Simulation summary

Formula  Space group  System  Method  Result
AuAgGe4P4  P2/c, monoclinic  -  PET-OMat-S (machine-learned potential)  Hill-averaged shear modulus G_H 16.04 GPa; Young's modulus (Voigt–Reuss–Hill average) 44.07 GPa; polycrystalline Poisson's ratio ν (Hill average) 0.374; polycrystalline longitudinal sound velocity 3.678 km/s; transverse elastic wave velocity in the polycrystal 1.651 km/s; Debye characteristic temperature from elastic data 203.2 K
ScInS2  R3m  at 1 GPa  hybrid DFT (HSE06)  calculated minimum direct band gap 2.145 eV